Computed values

Task: estimate the r2SCAN result for Au8InSb2 (P-1).
Answer: ΔEf -0.01 eV atom⁻¹

Q: What does r2SCAN give for HfRhIr (P6₃/mmc, No. 194)?
A: The unscreened plasma frequency is 4.28 eV, the rms Fermi velocity ⟨v_F²⟩^(1/2) is 4.46 ×10⁵ m/s, the figure of merit ρ0λ is 13.4 ×10⁻¹⁶ Ω m², the smallest intraband plasma frequency is 3.65 eV, the ħω_p (max) is 5.32 eV and the product of resistivity and electron mean free path along the most favourable axis is 9.11 ×10⁻¹⁶ Ω m².

Q: What does r2SCAN give for MgHf₂In (P4/mmm, No. 123)?
A: The interband ε2 at 0.5 eV is 70, the interband ε2 at 0.75 eV is 32, the interband ε2 at 1 eV is 23, the interband ε2 at 1.25 eV is 15, the interband ε2 at 1.5 eV is 18 and the interband ε2 at 2 eV is 15.

Q: What does r2SCAN give for Sr₂Pt₃GaAl₄ (P4̄m2, No. 115)?
A: The elastic tensor component C11 is 130 GPa, the elastic tensor component C12 is 63.7 GPa, the elastic tensor component C13 is 85.9 GPa, the elastic tensor component C33 is 136 GPa, the elastic tensor component C44 is 28.1 GPa and the elastic tensor component C66 is 23.3 GPa.

Task: estimate the r2SCAN result for Fe₄NiPt₄ (I4/mmm, No. 139).
Answer: g(EF) 0.78 per eV per atom

Task: estimate the r2SCAN+rVV10 result for Li₂TlI₂Br (P4̄m2, No. 115).
Answer: mean Bader charge on lithium atoms 0.89 e, mean Bader charge on thallium atoms 0.63 e, mean Bader charge on iodine atoms -0.75 e and mean Bader charge on bromine atoms -0.91 e

Q: What does r2SCAN+U give for KLiNpBr₅ (C2/c, No. 15)?
A: The mean K Bader volume is 23.9 Å³, the mean Li Bader volume is 4.0 Å³, the mean Np Bader volume is 22.3 Å³ and the mean Br Bader volume is 45.1 Å³.

Task: estimate the r2SCAN result for LaZnGe (P-6m2).
Answer: ratio of absorption cross-section to particle volume for a small sphere suspended in water at wavelengths of 400 to 700 nm 13 μm²/μm³ and ratio of absorption cross-section to particle volume for a small sphere suspended in water at wavelengths of 700 to 1350 nm 3.3 μm²/μm³

Q: What does r2SCAN+SOC give for Sr₃GeS₄ (Pmm2, No. 25)?
A: The energy separation of the spin-split valence bands is 20 meV, the conduction-band spin splitting Δc is 61 meV and the conduction band spin splitting parameter αc is 0.43 eV Å.

Q: What does r2SCAN shifted to the HSE06 gap give for TlCeF₅ (Immm, No. 71)?
A: The lowest photon energy with direct absorption coefficient α_dir ≥ 1 μm⁻¹ is 3.43 eV, the theoretical E_onset − Eg is 0.26 eV, the lowest photon energy with direct absorption coefficient α_dir ≥ 10 μm⁻¹ is 4.06 eV, the linear absorption coefficient (direct transitions, 589 nm) is 0.00 per μm and the ideal solar cell efficiency for a 0.5 μm thick absorber with direct absorption only is 1.5 %.

Task: estimate the r2SCAN+rVV10 result for CdC₅ONH₅Cl₂ (C2/c, No. 15).
Answer: hydrostatic pressure coefficient of the energy gap -96.1 meV/GPa, theoretical slope of Eg versus the natural logarithm of volume 2.06 eV, theoretical direct band gap deformation potential ∂Eg,dir/∂ln V 1.94 eV and bulk modulus 21.4 GPa

Task: estimate the r2SCAN result for Pd₁₄GaGe (Amm2, No. 38).
Answer: principal EFG component Vzz at the Ga site -5.02 ×10²¹ V/m², ηQ(Ga) 0.25, size of the Ga NMR quadrupolar coupling CQ 20.8 MHz, maximum gallium nuclear quadrupole resonance (NQR) frequency 10.5 MHz, principal EFG component Vzz at the Ge site -6.20 ×10²¹ V/m² and ηQ(Ge) 0.07